In$_{4}$Al$_{4}$NAs$_{7}$ [R3m, No. 160] by hybrid DFT (HSE06) → formation energy per atom -0.39 eV atom⁻¹
Mg$_{3}$ZnO$_{4}$ [P$\bar{6}$m2, No. 187], +3% uniaxial strain along [11-20] by DFT-PBEsol → frequency of the lowest Γ-point optical mode (negative values denote imaginary frequencies) 147.8 cm⁻¹, average lattice thermal conductivity at 300 K 27.47 W/(m·K), κ$_{lat}$ ⊥ c at 300 K 25.99 W/(m·K), phonon thermal conductivity along the c-axis at 300 K 30.43 W/(m·K), lattice thermal conductivity (κ$_{xx}$ + κ$_{yy}$ + κ$_{zz}$)/3 at 300 K with one isotope per element 28.47 W/(m·K)